DFT results

DFT (r2SCAN) run on Na₃LiZnTeO₆ in C2 finished: isochoric specific heat at 298 K = 0.648 J/(g K)
DFT (r2SCAN) run on Zr(AsO₄)F in C2/m finished: isochoric specific heat at 298 K = 0.516 J/(g K)
DFT (r2SCAN) run on CsHIF₇ in P1̄ finished: isochoric specific heat at 298 K = 0.501 J/(g K)
DFT (r2SCAN) run on K₂Cd(CO₃)₂ in R3̄m finished: isochoric specific heat at 298 K = 0.606 J/(g K)